tetragonal Ti3Ir4In (P4/mmm) / DFT-r2SCAN / bulk modulus B_0: 234 GPa
MgIn3 (Pm-3m) / DFT-r2SCAN / bulk modulus B_0: 46 GPa
Zr4AgAu (P4/mmm) / DFT-r2SCAN / bulk modulus B_0: 117 GPa
monoclinic AgSn2SbTe4 (P2/m) / r²SCAN+rVV10 / bulk modulus B_0: 52 GPa
NaLiPbF6 (P-31c) / DFT-r2SCAN / bulk modulus B_0: 35 GPa
orthorhombic Ca2Ni2Rh3B4 (Fmmm) / DFT-r2SCAN / bulk modulus B_0: 169 GPa
orthorhombic Y3Zn9Si2 (Immm) / DFT-r2SCAN / bulk modulus B_0: 88 GPa
trigonal Mn5Se8 (P-3m1) / DFT-r2SCAN / bulk modulus B_0: 38 GPa